DFT results

Zn_Mo (site 2 of 2) in β′-MoO3 (1 in 8) was studied in r²SCAN, where its total spin magnetic moment of the cell equals 4 Bohr magnetons and its maximum spin magnetic moment on a single atom equals 1.508 Bohr magnetons.
Within rVV10, Bi_Hf in HfS3 (P2_1/m) (1 in 8) is found to have a total spin magnetic moment of the cell of 0.996 Bohr magnetons and a maximum spin magnetic moment on a single atom of 0.111 Bohr magnetons.
Neutral Va_Ba (site 1 of 2) in Ba2BiNbO6 (R3) (30-atom cell) was studied in DFT-LDA (remark: doubtful), where its total spin magnetic moment of the cell equals 0.000 Bohr magnetons.
Within GGA-PBEsol, Sb_Se (site 1 of 2) in Li2BaSiSSe3 (Cm) (1 in 12) is found to have a total spin magnetic moment of the cell of 1 Bohr magnetons and a maximum spin magnetic moment on a single atom of 0.243 Bohr magnetons.
Within RS-DDH, Pt-site vanadium in PtS2O8 (C2/m) (1 in 4) is found to have a total spin magnetic moment of the cell of 1 Bohr magnetons and a maximum spin magnetic moment on a single atom of 1.034 Bohr magnetons.
Within GGA-PBEsol, As substituting for S in SrCuSF (P4/nmm) (1 in 8) (remark: doubtful) is found to have a total spin magnetic moment of the cell of 0.331 Bohr magnetons and a maximum spin magnetic moment on a single atom of 0.051 Bohr magnetons.
Within TASK, Li substituting for Zn (4-fold site) in Zn2TiO4 (Imma) (1 in 8) (remark: doubtful) is found to have a total spin magnetic moment of the cell of 0.975 Bohr magnetons.
Within TASK, Au substituting for V in NbVO5 (Pnma) (1 in 4) (remark: doubtful: the moment doesn't fit the electron count, so bands are partly filled on this k-mesh) is found to have a total spin magnetic moment of the cell of 0.500 Bohr magnetons and a maximum spin magnetic moment on a single atom of 0.128 Bohr magnetons.
H_O (2-fold site) in ZnMoO4 (P2/c) (1 in 16) was studied in GGA-PBEsol, where its total spin magnetic moment of the cell equals 1 Bohr magnetons.
Within r²SCAN, neutral Rb_i in RbGeSbBr6 (P312) (27-atom cell) is found to have a total spin magnetic moment of the cell of 1 Bohr magnetons.
Er substituting for Cd in rock-salt CdS (Fm-3m) (1 in 16) was studied in r²SCAN (remark: doubtful), where its total spin magnetic moment of the cell equals 2.251 Bohr magnetons and its maximum spin magnetic moment on a single atom equals 2.551 Bohr magnetons.
Within PBEsol+U, N_O (next to 2 Hf and 1 Ti) in ordered Hf0.5Ti0.5O2 (P-42_1m) (1 in 16) is found to have a total spin magnetic moment of the cell of 0.998 Bohr magnetons and a maximum spin magnetic moment on a single atom of 0.475 Bohr magnetons.
Mg-site vanadium in orthorhombic MgGeN2 (1 in 8) was studied in rSCAN, where its total spin magnetic moment of the cell equals 3 Bohr magnetons and its maximum spin magnetic moment on a single atom equals 2.482 Bohr magnetons.
Within r2SCAN+rVV10, a neutral Pb vacancy in K2PbSeTe (P21/m) (40-atom cell) (remark: doubtful: the moment doesn't fit the electron count, so bands are partly filled on this k-mesh) is found to have a total spin magnetic moment of the cell of 1 Bohr magnetons and a maximum spin magnetic moment on a single atom of 0.658 Bohr magnetons.
Cs_Ba in cubic BaFeO3 (Pm-3m) (1 in 8) was studied in GGA-PBEsol, where its total spin magnetic moment of the cell equals 28.38 Bohr magnetons and its maximum spin magnetic moment on a single atom equals 2.773 Bohr magnetons.
Within r²SCAN, S_Br (2-fold site) in Rb2NaScBr6 (I4/m) (1 in 30) is found to have a total spin magnetic moment of the cell of 1 Bohr magnetons and a maximum spin magnetic moment on a single atom of 0.619 Bohr magnetons.